- Hf4CN2 (P1), P1 order with 25% unlike pairs: r²SCAN average volume per atom 14 Å³/atom
- Ti5Pt6W (Cmmm): PET-OMat-S (machine-learned potential) formation energy -0.8 eV/atom